Calculated properties

| formula | space group | case | experimental value | theory | remark | electron affinity [eV] |
|---|---|---|---|---|---|---|
| CsGdTe4(100) surface | P4/nbm, #125 | slab thickness = 10.2 Å | - | r²SCAN | - | 3.60 |
| ZrSnS4 | Cm, #8 | 2D form, 4-layer | - | TM | - | 6.14 |
| ScI3 (scandium iodide) | - | point defect Lu(Sc) in a sheet, 1 out of 8 | - | r2SCAN+D3(BJ)-ATM | - | 4.05 |
| Cd2OS(010) surface | Cm, #8 | slab thickness = 7.7 Å | - | r²SCAN | - | 4.53 |
| wurtz-stannite Ag2ZnSiS4(110) surface | - | slab thickness = 10.0 Å | - | optB88-vdW | - | 3.45 |
| K2CdSnS4(001) surface | I-42m, #121 | slab thickness = 13.4 Å | - | optB88-vdW | - | 5.65 |
| WMoSe2Te2 | Cm, #8 | 2D form, 1 ML | - | r2SCAN-L | - | 3.73 |
| ScHfTaO6(100) surface | P4_2nm, #102 | slab thickness = 7.2 Å | - | HSEsol | - | 3.77 |
| BaAg2SiS2Te2 | C2 | (100) surface, 7.1 Å film | - | HSE | - | 3.29 |
| Rb2AgBiCl6 | I4/m | (100) surface, 7.3 Å film | - | HISS | - | 3.16 |
| BaO | - | (10-10) film, about 8 Å thick | - | rev-vdW-DF2 | - | 1.64 |
| Sn2HfF8 | - | point defect V(Sn) (q = 0) in a sheet, 33 atoms per supercell | - | HISS | doubtful | 2.23 |
| SnO2 | Fd-3m | (001) surface, 6.7 Å film | SnO2 (P42/mnm): electron affinity 4.45 eV | r²SCAN | - | 4.88 |
| SnS (tin monosulfide) | P2_12_12_1, #19 | (010) facet, slab thickness = 14.8 Å | SnS (Pnma): electron affinity 3.65 eV (single crystal, 300 K, XPS and IPES) | HSE | - | 3.71 |
| MgCd2STe2 | Cm | (010) surface, 11.0 Å film | - | GGA-PBEsol | - | 3.88 |
| InSb (indium antimonide) | P4_2/mnm, #136 | (001) facet, slab thickness = 11.6 Å | InSb (F-43m): electron affinity 4.4 eV | GAM | - | 4.23 |
| CsSrCl3 (cesium strontium chloride) | P4/mbm, #127 | (100) facet, slab thickness = 7.8 Å | - | HSE | - | 1.56 |
| AsP | - | point defect Ge(As) in a sheet, 12.5% Ge substitution | - | LDA | - | 5.03 |
| RbCuTe3 | C2/c | (001) surface, 3.8 Å film | - | r2SCAN+SOC | - | 4.07 |
| InAl2As3 | Pmn21 | (100) surface, 6.2 Å film | - | r2SCAN+D3(BJ)-ATM | - | 4.72 |
| CsHgFCl2(010) surface | P2_1/m, #11 | slab thickness = 4.5 Å | - | HSE | doubtful: the cells may differ in a second way, such as a distortion that only some of them made, so their differences needn't come from the stated change | 2.46 |
| PbSnSTe(010) surface | P2_1/m, #11 | slab thickness = 8.6 Å | - | HSE | - | 3.36 |
| Hf3S3Se2Te | R3 | sheet, 2 layers | - | HLE16 | doubtful | 6.04 |
| InBiS | C2/m | sheet, 3 layers | - | optB88-vdW | - | 4.14 |
| CsAcS2(11-20) surface | R3m, #160 | slab thickness = 8.8 Å | - | r²SCAN | - | 1.29 |
| Rb2CuTaSe4(010) surface | Fddd, #70 | slab thickness = 10.4 Å | - | HSE | - | 2.95 |
| LaPTe(010) surface | Pnma, #62 | slab thickness = 4.0 Å | - | optPBE-vdW | - | 4.65 |
| Rb2PBr5 | I4mm | (100) surface, 19.3 Å film | - | WC | - | 3.34 |
| CaOCl | - | point defect V(Cl) (q = 0) in a sheet, 24 atoms per supercell | - | r²SCAN | doubtful | 5.19 |
| LaBrI2 | - | point defect S(Br) in a sheet, 1 out of 8 | - | HSE | - | 5.50 |
| Sn3Ge2Si | I-4m2 | (100) surface, 4.3 Å film, hydrogen-capped | - | r²SCAN | - | 3.19 |
| BaSrNCl(11-20) surface | R3m, #160 | slab thickness = 7.9 Å | - | HSE | - | 1.12 |